Computed values

Formula	Symmetry	System	Functional	D(E) averaged from about 0.4 eV below to about 0.4 eV above E$_{F}$ [states/eV per atom]
tetragonal Ba$_{4}$PbP	P4/mmm, tetragonal	-	SG4	0.592
MoWBC2	Imm2	1 + 1 superlattice	PBEsol	0.438